* GeS2 in the amorphous state, reaction Ge-S + HBr → Ge-Br + H-S of one molecule with one Ge-S bond, averaged over 3 representative bonds: r²SCAN+rVV10 (remark: barely checked against measurements; a learned potential made the glass; probably about 0.2 eV too low, to judge by coupled cluster on molecules) transition-state energy (relative to the free gas and the empty glass) 0.83 eV, activation barrier (from the molecule's lowest state beside the bond) 0.92 eV
* borosilicate glass (Si30B8O72 model, Si:B = 15:4), reaction Si-O + H2 → Si-H + H-O of one molecule with one Si-O bond, averaged over 3 representative bonds: rev-vdW-DF2 on r²SCAN+rVV10 geometries (remark: barely checked against measurements; the glass is a bond-switching model; probably about 0.2 eV too low, to judge by coupled cluster on molecules) transition-state energy (relative to the free gas and the empty glass) 2.59 eV, activation barrier (from the molecule's lowest state beside the bond) 2.59 eV
* uncovered Cu(100) surface, reaction CoCp(CO)2 → Co(C5H5)(CO)* + CO* (dissociative adsorption), in-plane supercell area 1.01 nm²: r²SCAN+rVV10 (remark: this method missed its lab check on barriers; a higher saddle may lie on the way; a structure isn't fully relaxed) transition-state energy (relative to the separated reactants) -1.48 eV, reverse barrier 0.52 eV
* amorphous Ga2O3, reaction Ga-O + H2 → Ga-H + H-O of one molecule with one Ga-O bond, at one 1.84 Å bond picked as typical, with the attacked Ga bonded to 5 O, and the leaving O to 3 Ga at angles of 99° and 129° to the bond: r²SCAN+rVV10 (remark: barely checked against measurements; a learned potential made the glass; other bonds change too; probably about 0.2 eV too low, to judge by coupled cluster on molecules; the search is unsure in glasses with a metal; reducing the cations instead may be far more favourable; the attacked bond doesn't fully break) transition-state energy (relative to the free gas and the empty glass) 2.11 eV, activation barrier (from the molecule's lowest state beside the bond) 2.08 eV
* amorphous SiO2 with one OH group to six Si (modelled as Si36O75H6), reaction Si-OH + HBr → Si-Br + H2O of one molecule with one Si-OH bond, at one 1.62 Å bond picked for a low product, with the attacked Si bonded to 4 O, and the leaving O to 1 H and 1 Si at an angle of 118° to the bond: PBE0-D3(BJ) on r²SCAN+rVV10 geometries (remark: barely checked against measurements; the glass is a bond-switching model; probably about 0.2 eV too low, to judge by coupled cluster on molecules) transition-state energy (relative to the free gas and the empty glass) 0.72 eV, activation barrier (from the molecule's lowest state beside the bond) 1.31 eV
* HfAl2O5 in the amorphous state, reaction Al-O + H2 → Al-H + H-O of one molecule with one Al-O bond, averaged over 3 representative bonds: r²SCAN+rVV10 (remark: barely checked against measurements; a learned potential made the glass; probably about 0.2 eV too low, to judge by coupled cluster on molecules; the search is unsure in glasses with a metal; many such bonds gave no path; at some sites the attacked bond doesn't fully break) transition-state energy (relative to the free gas and the empty glass) 2.60 eV
* B- and P-doped silica glass with B:P:Si = 3:2:14 (simulated as Si28B6P4O75), reaction Si-O + HBr → Si-Br + H-O of one molecule with one Si-O bond, attack at Si in 4-fold O coordination, leaving O attached to 1 B and 1 Si with a bond angle of 123°, at one 1.62 Å bond selected for a low-energy TS: rev-vdW-DF2 on r²SCAN+rVV10 geometries (remark: barely checked against measurements; the glass is a bond-switching model; probably about 0.2 eV too low, to judge by coupled cluster on molecules; a higher saddle may lie on the way) transition-state energy (relative to the free gas and the empty glass) 0.65 eV, activation barrier (from the molecule's lowest state beside the bond) 0.88 eV
* amorphous GeSe, reaction Ge-Ge + CH3OH → Ge-OCH3 + H-Ge of one molecule with one Ge-Ge bond, at one 2.52 Å bond picked for a low transition state and for a low product, with the attacked Ge bonded to 3 Se and 1 Ge, and the leaving Ge to 2 Se and 2 Ge at angles of 96°, 102° and 140° to the bond: PBE0-D3(BJ) on r²SCAN+rVV10 geometries (remark: barely checked against measurements; a learned potential made the glass; other bonds change too; probably about 0.2 eV too low, to judge by coupled cluster on molecules; a higher saddle may lie on the way) transition-state energy (relative to the free gas and the empty glass) 1.30 eV, activation barrier (from the molecule's lowest state beside the bond) 1.36 eV
* InGaZnO4 in the amorphous state, reaction Zn-O + NH3 → Zn-NH2 + H-O of one molecule with one Zn-O bond, for cleavage of one typical 1.97 Å bond between the Zn under attack (bound to 5 O) and the departing O (bound to 1 Zn and 3 In, at 92°, 115° and 139° to that bond): PBE0-D3(BJ) on r²SCAN+rVV10 geometries (remark: barely checked against measurements; a learned potential made the glass; other bonds change too; probably about 0.2 eV too low, to judge by coupled cluster on molecules; the search is unsure in glasses with a metal; the attacked bond doesn't fully break) transition-state energy (relative to the free gas and the empty glass) 1.73 eV
* CH2-bridged OSG (SiCOH) with CH2 at 25% of the bridging sites (modeled as Si32C16O48H32), reaction Si-C + HBr → Si-Br + H-C of one molecule with one Si-C bond, minimum from a search over such bonds: r²SCAN+rVV10 (remark: barely checked against measurements; the glass is a bond-switching model; probably about 0.2 eV too low, to judge by coupled cluster on molecules) transition-state energy (relative to the free gas and the empty glass) 0.88 eV
* hydrogen-passivated Si(100)-2×1 surface with one hydrogen atom on each dimer atom, etch step (*Si)2(*SiH)SiH + Br(g) → (*Si)2(*SiH)Si• + HBr(g) (Br• taking H), A_cell = 1.18 nm²: HSE06-D3(BJ)//r²SCAN+rVV10 with a ωB97M-V cluster correction (remark: r2SCAN+rVV10 missed its lab check on barriers; a barrierless path may exist; a lower path may exist; semilocal DFT tends to lower or remove radicals' barriers; the saddle may be that of another motion; without the halogen atom's spin-orbit coupling) transition-state energy (relative to the separated reactants) -0.43 eV
* amorphous SiO_x (x = 1.75) in a supercell of composition Si40O70, reaction Si-O + H2 → Si-H + H-O of one molecule with one Si-O bond, for a single 1.65 Å bond selected for its low transition-state energy, attacked Si coordinated by 2 O and 2 Si, leaving O by 2 Si, Si–O–Si angle 146°: r²SCAN+rVV10 (remark: barely checked against measurements; the glass is a bond-switching model; probably about 0.2 eV too low, to judge by coupled cluster on molecules) transition-state energy (relative to the free gas and the empty glass) 1.81 eV, activation barrier (from the molecule's lowest state beside the bond) 1.91 eV
* amorphous Si42C10O64 cell representing H-free SiOC with 9 at.% C, reaction Si-C + CH3OH → Si-OCH3 + H-C of one molecule with one Si-C bond, minimum from a search over such bonds: r²SCAN on r²SCAN+rVV10 geometries (remark: barely checked against measurements; the glass is a bond-switching model; probably about 0.2 eV too low, to judge by coupled cluster on molecules) transition-state energy (relative to the free gas and the empty glass) 0.60 eV
* Hf2Si2O5N2 in the amorphous state, reaction Si-N + H2 → Si-H + H-N of one molecule with one Si-N bond, one representative scissile bond of 1.69 Å making angles of 120° and 151° at N, first shells: 2 O and 2 N around the attacked Si, 3 Si around the leaving N: rev-vdW-DF2 on r²SCAN+rVV10 geometries (remark: barely checked against measurements; a learned potential made the glass; other bonds change too; probably about 0.2 eV too low, to judge by coupled cluster on molecules; the search is unsure in glasses with a metal; the attacked bond doesn't fully break) transition-state energy (relative to the free gas and the empty glass) 2.53 eV, activation barrier (from the molecule's lowest state beside the bond) 2.78 eV
* As2Se3 in the amorphous state, reaction Se-Se + HF → Se-F + H-Se of one molecule with one Se-Se bond, selected Se–Se bond, r = 2.35 Å, low TS energy, attacked Se bound to 1 Se and 1 As, leaving Se bound to 1 Se and 1 As at 92° to the bond: r²SCAN+rVV10 (remark: barely checked against measurements; a learned potential made the glass; other bonds change too; probably about 0.2 eV too low, to judge by coupled cluster on molecules; the highest of 2 saddles; the attacked bond doesn't fully break; a higher saddle may lie on the way) transition-state energy (relative to the free gas and the empty glass) 1.46 eV, activation barrier (from the molecule's lowest state beside the bond) 1.91 eV
* SiO2 (amorphous) with 2.1 × 10¹⁴ OSiMe3/cm² and 2.1 × 10¹⁴ OH/cm², etch step (*O)3Si(OH) + HF(g) + NH3(g) → (*O)3SiF + H2O(g) + NH3(g) (HF replacing OH, with NH3 as the proton's relay), at the Si atom initially coordinated to four O atoms at 1.60, 1.61, 1.62 and 1.65 Å, breaking the 1.62 Å bond, 1.45 nm² supercell: HSE06-D3(BJ)//r²SCAN+rVV10 with a ωB97M-V cluster correction (remark: r2SCAN+rVV10 missed its lab check on barriers; one patch of a glass that a learned potential made; one site of one small amorphous model) transition-state energy (relative to the separated reactants) -0.37 eV, reverse barrier (from the adsorbed products) 0.84 eV
* amorphous GeSe2, reaction Ge-Se + NH3 → Ge-NH2 + H-Se of one molecule with one Ge-Se bond, at one 2.37 Å bond picked for a low transition state, with the attacked Ge bonded to 4 Se, and the leaving Se to 2 Ge at an angle of 101° to the bond: rev-vdW-DF2 on r²SCAN+rVV10 geometries (remark: barely checked against measurements; a learned potential made the glass; probably about 0.2 eV too low, to judge by coupled cluster on molecules; a higher saddle may lie on the way) transition-state energy (relative to the free gas and the empty glass) 0.45 eV, activation barrier (from the molecule's lowest state beside the bond) 0.82 eV
* β-Si3N4(0001) with 6.0 NH2 and 6.0 NH per nm², etch step (*N)2(*NH)Si(OCH3) + HCl(g) → (*N)2(*NH)SiCl + CH3OH(g) (HCl replacing OCH3), 1.50 nm² cell: RPBE//r²SCAN+rVV10 (remark: r2SCAN+rVV10 missed its lab check on barriers; a higher saddle may lie on the way; the saddle may be that of another motion) transition-state energy (relative to the separated reactants) 1.37 eV, reverse barrier (from the adsorbed products) 1.57 eV
* silicon-rich hydrogenated amorphous silicon nitride (SiN:H) with 13% H (modelled as Si52N56H16), reaction Si-N + HBr → Si-Br + H-N of one molecule with one Si-N bond, lowest found in a search over such bonds: r²SCAN+rVV10 (remark: barely checked against measurements; the glass is a bond-switching model; probably about 0.2 eV too low, to judge by coupled cluster on molecules; the molecule may have easier ways to react; the attacked bond doesn't fully break) transition-state energy (relative to the free gas and the empty glass) -0.30 eV
* OSG (SiCOH) with one methyl group per three Si atoms (modeled as Si30C10O55H30), reaction Si-O + H2S → Si-SH + H-O of one molecule with one Si-O bond, minimum from a search over such bonds: r²SCAN on r²SCAN+rVV10 geometries (remark: barely checked against measurements; the glass is a bond-switching model; probably about 0.2 eV too low, to judge by coupled cluster on molecules) transition-state energy (relative to the free gas and the empty glass) 1.43 eV
* hydroxylated hexagonal La2O3(0001), with 10.0 OH per nm², reaction O-H* + TaCl5 → O-TaCl4* + HCl (first ligand exchange), 1.20 nm² cell: HSE06-D3(BJ)//r²SCAN+rVV10 (remark: r2SCAN+rVV10 missed its lab check on barriers; a higher saddle may lie on the way; the saddle covers only a later part of the step; the saddle may be that of another motion) transition-state energy (relative to the separated reactants) -2.91 eV
* Zn2SiO4 in the amorphous state, reaction Si-O + NH3 → Si-NH2 + H-O of one molecule with one Si-O bond, at one 1.65 Å bond selected for low product energy, attacked Si coordinated by 4 O, leaving O by 1 Si and 2 Zn, its other bonds at 119° and 123° to the breaking bond: r²SCAN on r²SCAN+rVV10 geometries (remark: barely checked against measurements; a learned potential made the glass; other bonds change too; probably about 0.2 eV too low, to judge by coupled cluster on molecules; the search is unsure in glasses with a metal) transition-state energy (relative to the free gas and the empty glass) 1.94 eV
* amorphous ZrSiO4, reaction Zr-O + NH3 → Zr-NH2 + H-O of one molecule with one Zr-O bond, at one 2.19 Å bond picked as typical, with the attacked Zr bonded to 7 O, and the leaving O to 1 Si and 2 Zr at angles of 102° and 105° to the bond: r²SCAN+rVV10 (remark: barely checked against measurements; a learned potential made the glass; other bonds change too; probably about 0.2 eV too low, to judge by coupled cluster on molecules; the search is unsure in glasses with a metal; leaves out any barrier to the bond's final parting; includes a lasting rearrangement of the glass) transition-state energy (relative to the free gas and the empty glass) 1.82 eV
* Si4O5N2 in the amorphous state, reaction Si-O + H2 → Si-H + H-O of one molecule with one Si-O bond, one representative site, d(Si–O) = 1.65 Å, ∠Si–O–Si = 139°, attacked Si bound to 2 O + 2 N, leaving O to 2 Si: PBE0-D3(BJ) on r²SCAN+rVV10 geometries (remark: barely checked against measurements; a learned potential made the glass; probably about 0.2 eV too low, to judge by coupled cluster on molecules; the highest of 2 saddles) transition-state energy (relative to the free gas and the empty glass) 2.59 eV, activation barrier (from the molecule's lowest state beside the bond) 2.49 eV